| compound | space group | case | theory | remark | result |
|---|---|---|---|---|---|
| α-Al<sub>2</sub>O<sub>3</sub> | R-3c | H–Ge defect pair (H<sub>i</sub>–Ge<sub>Al</sub>), charge 0, atom: O with 3 Al at 1.89 to 1.98 Å and 1 Ge at 2.04 Å, 2.0 Å from the defect | DFT (r2SCAN) | - | ground-state Bader charge of O -1.58 e; change in O Bader charge relative to the perfect crystal 0.10 e |
| monoclinic Ga<sub>2</sub>O<sub>3</sub> | - | Zn on the Ga site, lowest formation energy configuration for each q | DFT (r2SCAN) | not checked against measurements | charge-state +1 relaxation volume, Fermi level pinned to the valence band edge 4.5 Å^3; relaxation volume at charge +1, Fermi level at the bottom of the conduction band 11.8 Å^3 |
| rhombohedral Bi<sub>2</sub>Te<sub>3</sub> | - | Cl on the Te site, Wyckoff 3a site, 6-fold coordinated by Bi, mean neighbour distance 3.27 Å | r²SCAN+rVV10 with HSE06 band edges + a hydrogenic model with r²SCAN's band mass | spin-orbit coupling matters here, and is left out; this method missed its lab check | E(1+/0) - E<sub>VBM</sub> 0.84 eV; E<sub>CBM</sub> - E(1+/0) 0.00 eV |
| N in place of one Ti atom 1.8 Å below the Si-terminated C54-TiSi2(111) surface | - | axes a < b < c, N relaxes off the site | BEEF-vdW on rescaled rev-vdW-DF2 geometries | the same calculation in rev-vdW-DF2 missed its lab check on pure metals; the clean surface is partly reconstructed; metastable, as the impurity lies over 1 eV lower away from the site | N-on-Ti defect formation energy E<sub>f</sub> (chemical potentials: gas-phase NH<sub>3</sub> − 3/2 H<sub>2</sub> for N, elemental solid for Ti) 4.45 eV; E<sub>seg</sub> (vs. equivalent site 4.7 Å deep, negative when this site is preferred) -0.11 eV |
| aniline adsorbed on bare monoclinic HfO2(-111) | - | associative (non-dissociative) adsorption at 0.76 nm⁻² | r²SCAN+rVV10 | - | Bader net charge on the adsorbed molecule or its fragments 0.08 e; vacuum level shift ΔE<sub>vac</sub> due to adsorption -0.69 eV |
| wurtzite AlN co-doped with Ca (4.17% of cation sites) and Hf (4.17% of cation sites) | - | zero pressure, one Al<sub>44</sub>Ca<sub>2</sub>Hf<sub>2</sub>N<sub>48</sub> SQS | r²SCAN+rVV10 | - | effective coordination number around Al 4.0; average bond length l<sub>av</sub> of Al 1.896 Å; effective coordination number around Ca 4.0; average bond length l<sub>av</sub> of Ca 2.230 Å; effective coordination number around Hf 4.0; average bond length l<sub>av</sub> of Hf 2.036 Å |
| layered hexagonal (held flat) AlN with Sr on 4.17% of the cation sites and Sn on 4.17% of the cation sites | - | stress-free, one quasi-random Al44Sr2Sn2N48 cell | DFT (r2SCAN) | not checked against measurements | energy relative to the wurtzite phase 277.7 meV per formula unit |
| isolated neutral Pd–Xe diatomic system | - | lowest potential curve found, separated-atom asymptote set to zero | scalar-relativistic MP2 | not checked against measurements | E<sub>int</sub> at R = 1 Å 281.1 eV; E<sub>int</sub> at R = 1.1 Å 177.8 eV; E<sub>int</sub> at R = 1.2 Å 112.8 eV; E<sub>int</sub> at R = 1.3 Å 71.84 eV; E<sub>int</sub> at R = 1.4 Å 45.91 eV; E<sub>int</sub> at R = 1.5 Å 29.25 eV |
| electron-impact dissociative attachment of TaHCl<sub>3</sub> gas forming TaCl<sub>3</sub> and H⁻ | - | - | PBE0-D3(BJ)//ωB97X-D3(BJ) | not checked against measurements; a ground state's spin is unsure | thermodynamic threshold energy at 0 K 2.21 eV |
| zincblende BN | - | interstitial Si atom, neutral, defect concentration 1 × 10²⁰ cm⁻³ | HSE06 (partly with r²SCAN force constants) + T-matrix and Boltzmann transport | the same calculation in r2SCAN missed its lab check; from a small supercell, whose images affect the defect strongly | lattice thermal conductivity at 300 K with a boundary scattering length of 20 nm 49.1 W m⁻¹ K⁻¹; lattice thermal conductivity at 300 K with a boundary scattering length of 100 nm 101 W m⁻¹ K⁻¹; lattice thermal conductivity at 300 K with a boundary scattering length of 1000 nm 150 W m⁻¹ K⁻¹ |
| IrAl | Pm-3m | isolated 0.64 nm thick (110) slab, [001] transport, 3 ML slab, 300 K | RPBE on rescaled r²SCAN geometries | not checked against measurements | ballistic conductance divided by width (G<sub>b</sub>/W) 8.64 G₀/nm; area-specific ballistic conductance G<sub>bal</sub>/A 1.04 ×10¹⁵ S/m²; conductance per unit cross section relative to bulk in the ballistic limit 3.02; fraction of bulk conductivity at the same constant scattering time 2.52 |
| gas-phase reaction HfI4 + cyclo[OSiH2OSiH2] → Hf(OSiH2OSiH2I)I3 | - | second reactant: a molecular model of a siloxane ring of two Si; surface modeled: silica | r²SCAN-D4//ωB97X-D3(BJ) | not checked against measurements; the new group bends back onto the metal, which a surface may not allow; the bond is only partly broken in the product | ΔH<sub>rxn</sub> at 298 K -120.6 kJ mol⁻¹ |
| a-InGaZnO (In:Ga:Zn = 1:1:2) | - | O atom (bonded to 1 Ga and 2 Zn at 1.80 to 1.95 Å), defect-free, melt-quenched sample 2 | HSE06 on r²SCAN geometries | such values missed their lab check; a learned potential made the glass | ¹⁷O QCC (C_Q) 4.65 MHz |
| ZrO<sub>2</sub> in the tetragonal P42/nmc structure with Sr replacing 3.12% of the cations, charge-balanced by vacancies on 1.56% of the O sites | - | Zr<sub>31</sub>SrO<sub>63</sub> SQS supercell, one configuration, matched to the polar phase's (111) plane at +3% biaxial strain, own lowest-energy orientation | DFT (r2SCAN) | the same calculation in r2SCAN+rVV10 missed its lab check; the tetragonal cell is distorted, and is tetragonal only on average | mean static k value at fixed strain 27.2; static κ normal to the film at fixed strain, fourfold axis about 55° off the film normal 26.3; lowest principal low-frequency permittivity at constant strain, electronic plus ionic 20.6; intermediate principal static dielectric constant at constant strain 27.4; largest principal static dielectric constant at fixed strain 33.8 |
| the aqueous oxidation of the Si-Si bond of SiF3-Si(SiH3)3 (a cluster model of silicon) by peracetic acid | - | 3 further explicit waters, etchant at 1 mol/L, multistep oxidation | LC-ωPBE-D3(BJ)/SMD//B3LYP-D4 | this method missed its lab check | ΔG of the reactant complex vs. separated reactants (25 °C) 26.2 kJ mol⁻¹; G(TS1) − G(separated reactants) for Si–O bond formation with H transfer at 25 °C 33.8 kJ mol⁻¹; ΔG(INT) vs. separated reactants (adduct, 25 °C) 24.7 kJ mol⁻¹; G(TS2) − G(separated reactants) for Si–O bond making, Si–Si and O–O bond breaking and H transfer at 25 °C 66.2 kJ mol⁻¹; ΔG of the product complex vs. separated reactants (25 °C) -480.9 kJ mol⁻¹ |
| hydrogen-passivated Si<sub>0.5</sub>Ge<sub>0.5</sub>(100)-2×1 surface with a single H bonded to every dimer atom | - | etch step (*Si)2SiF2 + HF(g) → (*Si)SiF3 + *SiH (HF breaking the Si-Si back bond; once the site has reacted with 1 HF), target Si starting with two Si–F bonds (1.60, 1.61 Å) and two Si–Si bonds (2.34, 2.35 Å), 2.35 Å bond severed, in-plane cell area 1.22 nm² | transition-state theory on RPBE//r²SCAN+rVV10 | r2SCAN+rVV10 missed its lab check on barriers; a lower path may exist; one random arrangement of the alloy | log base 10 of the number of barrier crossings per second per open site from the gas at 25 °C and 1 Torr -22.9; log base 10 of the number of barrier crossings per second per open site from the gas at 250 °C and 1 Torr -11.8; log base 10 of the number of barrier crossings per second per open site from the gas at 600 °C and 1 Torr -5.7 |
| bare Mo(110) | - | ordered monolayer of the thiol C12H10S (R-SH → RS* + ½ H2, R = biphenyl-4-yl), 4.77 molecules per nm², 2 per cell | rev-vdW-DF2 | this kind of calculation missed its lab check; such changes were mostly too negative | work function difference (coated minus uncoated) -1.65 eV |
| monoclinic ZrO2 | P21/c | Cl on O's site, charge +2, spin 1/2, on the O site with 3 Zr at a mean 2.09 Å, about C1 symmetry, nucleus: Zr with 7 O at 2.05 to 2.31 Å, 2.15 Å from the atom with the most spin | PBEsol on HSE06 geometries | this charge is never the stable one; the isotropic part lacks core polarization | ⁹¹Zr anisotropic hyperfine coupling constant b (A∥ = a + 2b) 0.34 MHz |
| a-InGaZnO (In:Ga:Zn = 5:1:3) | - | O atom (bonded to 3 In and 1 Zn; to 3 In without the defect; 2.52 Å from the defect) at an O vacancy (charge +2; the missing O was bonded to 3 In and 1 Zn; nearest metals Zn at 2.1 Å, In at 2.5 Å, In at 2.8 Å, In at 2.9 Å and Zn at 3.2 Å) | DFT (r2SCAN) | such values missed their lab check; a learned potential made the glass; includes a lasting rearrangement of the glass | ¹⁷O QCC (C_Q) 3.32 MHz; quadrupole asymmetry parameter η 0.74 |
| O<sub>3</sub> on the chlorinated rutile TiO<sub>2</sub>(110) surface carrying 2.6 terminal and 2.6 bridging Cl atoms per nm² | - | associative (non-dissociative) adsorption at 0.87 nm⁻² | RPBE-D3//r²SCAN+rVV10 | not checked against measurements; depends on the slab's thickness | E<sub>ad</sub> (negative values indicate attraction to the surface) -0.37 eV |
| gas-phase dissociative electron attachment e⁻ + InMe(NMe2)2 → In(NMe2)2⁻ + CH3 | - | - | r²SCAN-D4//ωB97X-D3(BJ) | not checked against measurements | thermodynamic threshold energy at 0 K 0.36 eV |
| amorphous Ta<sub>2</sub>O<sub>5</sub> film surface with an areal OH density of 4.7/nm² | - | reaction [C2H5O]* + MoO2Cl2 → Cl* + [C2H5O]MoO2Cl at a full inhibitor layer of ethanol (bound by EtOH + OH* → C2H5O* + H2O; 4.7 per nm²), surface cell area 1.27 nm² | rev-vdW-DF2//r²SCAN+rVV10 | not checked against measurements; from a constrained structure, not a true saddle; one patch of a glass that a learned potential made; the products lie above the transition state; the slab has a lower form | apparent barrier (transition state vs. separated reactants) -0.40 eV |
| BPSG (Si<sub>28</sub>B<sub>6</sub>P<sub>4</sub>O<sub>75</sub> model, Si:B:P = 14:3:2) | - | reaction Si-O + H2 → Si-H + H-O of one molecule with one Si-O bond, encounter complex before reaction at one typical 1.62 Å bond, first shell of attacked Si: 4 O, of departing O: 2 Si, angle at O 136° | r²SCAN+rVV10 | the glass is a bond-switching model | net charge on the attacked Si by Bader partitioning 3.26 e; partial charge (Bader) on the leaving O -1.64 e; partial charge (Bader) on the attacking H of the molecule 0.06 e; Bader effective charge of the H atom that undergoes transfer -0.05 e |
| surface reaction CHOH(a) → CH(a) + OH(a) over Si-terminated IrSi(011) (axes b < a < c) | - | - | rev-vdW-DF2 | - | stretched C-O bond length in the TS geometry (bond breaking) 1.79 Å; ν‡ (magnitude of the imaginary frequency, fixed slab) 273 cm^-1; net Bader charge of the adsorbate at the transition state -0.64 e; ZPE correction to E<sub>a</sub>,fwd -0.05 eV |
| a-InGaZnO (In:Ga:Zn = 4:1:1) | - | O atom (neighbours Ga at 1.79 Å (which has 3 O), Zn at 1.90 Å (4 O), In at 2.08 Å (6 O); 3.0 Å from the defect) at an O vacancy (charge +1; the missing O was bonded to 1 In, 1 Ga and 2 Zn; nearest metals Ga at 1.8 Å, In at 2.3 Å, Zn at 2.3 Å, Zn at 2.5 Å and Zn at 3.4 Å) | HSE06 on r²SCAN geometries | not checked against measurements; a learned potential made the glass; it may ionize in a larger cell; this form is never the stable one in HSE06 | ¹⁷O Fermi contact term -51.5 MHz; principal value of A(¹⁷O) with the smallest magnitude -42.5 MHz; ¹⁷O HFC tensor principal value of intermediate magnitude -43.1 MHz; principal ¹⁷O hyperfine coupling constant of largest magnitude -69.0 MHz |
| charge-compensated Al/Sc co-doped polar orthorhombic Hf<sub>0.5</sub>Zr<sub>0.5</sub>O<sub>2</sub> (Pca2_1) with Al on 6.25% and Sc on 6.25% of cation sites and vacancies on 3.12% of O sites | - | stress-free, single Hf<sub>14</sub>Zr<sub>14</sub>Al<sub>2</sub>Sc<sub>2</sub>O<sub>62</sub> special quasirandom structure, collective polarization reversal through the nonpolar tetragonal intermediate | DFT (r2SCAN) | the same calculation in r2SCAN+rVV10 missed its lab check; a more distorted form of the stress-free polar phase is lower; probably an upper bound; real films switch at far lower fields | intrinsic switching field from the maximum slope of the energy path, forward 14.2 MV/cm; intrinsic coercive field for backward switching, from the steepest slope of the energy path 9.2 MV/cm |
| bond-breaking step that turns adsorbed HCO into adsorbed CH plus oxygen adatom on Al/Ni-terminated NiAl(110) | - | - | harmonic transition-state theory on RPBE//rev-vdW-DF2 | - | log10 of the forward rate constant in s⁻¹ at 200 °C 4.6; log10 of the forward rate constant in s⁻¹ at 300 °C 6.0; log10 of the forward rate constant in s⁻¹ at 400 °C 7.0; log10(k<sub>rev</sub>/s⁻¹) at 300 °C, per site at unit coverages -0.9 |
| Ir self-diffusion along the coherent interface of Ir(111) with Ru(0001) | - | matched at 1:1 surface cells, rotated by 0°, Ru strained by 0.5% and 0.5% | RPBE | the same calculation in r2SCAN missed its lab check; an idealized interface | iridium vacancy migration barrier in the [-101] direction 2.43 eV; iridium vacancy migration barrier in the [1-21] direction 2.43 eV |
| ionizing collision of an electron with a free ZrBr molecule yielding Zr + Br⁺ + 2e | - | - | CCSD(T)//ωB97X-D3(BJ) | not checked against measurements; includes a large, rough spin-orbit shift; a ground state's spin is unsure; an atom's spin-orbit lowering may be too small | thermodynamic threshold energy at 0 K 15.50 eV |
| substitutional N on the O site in amorphous In-Ga-O (In:Ga = 1:1) | - | fourfold oxygen site, bonds of 1.89, 1.92 and 2.20 Å to Ga and 2.16 Å to In before defect formation | DFT (r2SCAN) | a learned potential made the glass; not checked against measurements, and a related check on crystals missed; a single hole may be bound too weakly; one site in one model; includes a lasting rearrangement of the glass | E<sub>CBM</sub> - E(1+/0) 0.69 eV; E(1+/0) - E<sub>VBM</sub> 1.06 eV |
| Si-I | - | Ga–Al defect pair (Ga<sub>Si</sub>–Al<sub>Si</sub>), charge -1, spin 1/2, about C3v symmetry, nucleus: Si with 3 Si at 2.34 to 2.36 Å and 1 Ga at 2.37 Å, 2.37 Å from the atom with the most spin, mean of 3 alike | DD-PBE0 on HSE06 geometries | - | Voronoi spin population of the atom 0.029 electrons |
| O at the (3 -4 0)/(2 -11 10) Σ75 asymmetric GB (52.2°) of fcc Rh | - | lowest-energy configuration found, 5.54 solute atoms/nm² | DFT (r2SCAN) | the solute changed the boundary's structure | minimum O-Rh distance 1.98 Å; average Bader charge of the O solute atoms -0.88 e; avg. Voronoi volume (O solutes) 12.1 Å^3 |